DFT results

Calculations on C substituting for N in wurtzite InN (P63mc) (1 in 18) with DFT (PBEsol) (remark: doubtful) yield a total spin moment ms of the cell of 0.064 Bohr magnetons and a largest atomic spin magnetic moment of 0.014 Bohr magnetons.
Calculations on a neutral Si-site vacancy in Ge3Si3N8 (P-6) (28-atom supercell) with DFT (PBE) (remark: doubtful: the moment doesn't fit the electron count, so bands are partly filled on this k-mesh) yield a total spin moment ms of the cell of 3.52 Bohr magnetons and a largest atomic spin magnetic moment of 0.356 Bohr magnetons.
With r2SCAN+D3(BJ)-ATM, we obtain for neutral antisite Mg on the Sn sublattice in SnMgN2 (R3m) (64-atom supercell) a total spin moment ms of the cell of 2 Bohr magnetons and a largest atomic spin magnetic moment of 0.639 Bohr magnetons.
Calculations on a Ba dopant on a La site in LaKO2 (R-3m) (substitution level 1/7) with DFT (PBE) yield a total spin moment ms of the cell of 1 Bohr magnetons and a largest atomic spin magnetic moment of 0.096 Bohr magnetons.
Calculations on a Cl dopant on a S site (site 3 of 3) in Hf2S3Se (P3m1) (substitution level 1/12) with r2SCAN+D3(BJ) (remark: doubtful: the moment doesn't fit the electron count, so bands are partly filled on this k-mesh) yield a total spin moment ms of the cell of 0.548 Bohr magnetons and a largest atomic spin magnetic moment of 0.067 Bohr magnetons.
With DFT (PBEsol), we obtain for a neutral Al-site vacancy (site 3 of 4) in Al2InN3 (P3m1) (48-atom supercell) (remark: doubtful: the moment doesn't fit the electron count, so bands are partly filled on this k-mesh) a total spin moment ms of the cell of 1.995 Bohr magnetons and a largest atomic spin magnetic moment of 0.395 Bohr magnetons.
With DFT (PBEsol), we obtain for a neutral N vacancy (site 4 of 6) in In3Ga2AlN6 (P3m1) (36-atom cell) (remark: doubtful) a total spin moment ms of the cell of 0.125 Bohr magnetons and a largest atomic spin magnetic moment of 0.007 Bohr magnetons.
Calculations on a neutral Si-site vacancy in β-Si3N4 (42-atom supercell) with SCAN yield a total spin moment ms of the cell of 4 Bohr magnetons and a largest atomic spin magnetic moment of 0.744 Bohr magnetons.
With DFT (PBE), we obtain for Cu substituting for Be in BeZnO2 (I-42d) (1 in 8) a total spin moment ms of the cell of 1 Bohr magnetons and a largest atomic spin magnetic moment of 0.558 Bohr magnetons.
Calculations on a S dopant on a Br site in Sn2RbAsBr2 (P-6m2) (substitution level 1/8) with DFT (r2SCAN) (remark: doubtful: the moment doesn't fit the electron count, so bands are partly filled on this k-mesh) yield a total spin moment ms of the cell of 0.557 Bohr magnetons and a largest atomic spin magnetic moment of 0.048 Bohr magnetons.
With DFT (PBE), we obtain for neutral interstitial Mn in MnSe (R-3m) (28-atom supercell) a total spin moment ms of the cell of 3 Bohr magnetons and a largest atomic spin magnetic moment of 4.134 Bohr magnetons.
With PBE+U, we obtain for neutral antisite Fe on the Bi sublattice (site 1 of 2) in FeBi2ScO6 (R3) (30-atom supercell) a total spin moment ms of the cell of 20 Bohr magnetons and a largest atomic spin magnetic moment of 4.138 Bohr magnetons.